DFT results

Compound & Symmetry & System & Theory & Result \\
\hline
NaLa₂AuO₆ & P2₁/c & element: Au & r2SCAN, harmonic & lowest Γ-point optical phonon frequency (r2SCAN, negative if imaginary) 71 cm^-1; highest optical phonon frequency at the Gamma point calculated with r2SCAN without LO/TO splitting 616 cm^-1; lowest phonon frequency at cell-doubling wave vectors from r2SCAN (negative values denote imaginary modes) 50 cm^-1; r²SCAN minimum phonon frequency (negative if imaginary, otherwise set to 0) 0 cm^-1; maximum phonon wavenumber at the r2SCAN level 653 cm^-1; mean phonon wavenumber at the r²SCAN level 309 cm^-1 \\
MgFeTi₄O₁₀ & Amm2 & - & r2SCAN+U & absolute ratio of negative- to positive-Grüneisen mode contributions to thermal expansion at 300 K, calculated with r²SCAN+U 6 %; mean linear CTE at 300 K (r2SCAN+U, full QHA) 6.3 ppm/°C \\
Re2Fe3Si8 & I41/a & - & r2SCAN meta-GGA & formation energy per atom -0.25 eV per atom \\
Pb₆UO₁₂ & R3 & - & HSE06 hybrid DFT & calculated band gap 1.80 eV \\
RuAl₃ (221) surface & Pm3̄m & - & r2SCAN meta-GGA & WF 4.18 eV \\
SiPN₃ & Pna2₁ & - & HSE06 hybrid DFT & calculated lowest direct bandgap 5.79 eV \\
Tc₅Si₃ & P4/mmm & - & r2SCAN meta-GGA & formation energy per atom -0.43 eV per atom \\
Na2CuTiO4 & C2/m & - & r2SCAN+U & formation energy per atom -2.17 eV per atom \\
Sc₂ReTc₃ (112̄3) surface & P6₃/mmc & - & r2SCAN meta-GGA & γ_surf 2.60 J/m² \\
Mg₂NbO₂F₃ & Pmn2₁ & temperature: 300 & Boltzmann equation in PET-MAD, on a structure that the potential relaxed and DFT didn't & relative coherence contribution to the lattice thermal conductivity at 300 K (BTE, machine-learned potential) 2.83 %; MLIP-BTE ratio of four-phonon to total scattering for heat-conducting modes at T = 300 K 5.4 %; phonon mean free path at 50% cumulative lattice thermal conductivity at 300 K (BTE, machine-learning potential) 23.9 nm; BTE-calculated a-axis lattice thermal conductivity κ_L at T = 300 K using a machine learning potential (MLP) 21.57 W/m·K; b-axis lattice thermal conductivity at 300 K (machine-learned interatomic potential, phonon BTE) 2.60 W/m·K; c-axis lattice thermal conductivity at 300 K from the Boltzmann transport equation with a machine-learned potential 10.13 W/m·K \\
BeAlAsTe & P3m1 & - & DD-r2SCANH with spin-orbit coupling & E_g^dir − E_g (DD-r2SCANH) 0.11 eV \\
Cu2OF2 & C2/c & - & HSE06 hybrid DFT & max. atomic moment 0.75 μ_B; net magnetization 0.00 T; FM stabilisation energy against the most favourable competing order -22 meV per magnetic atom \\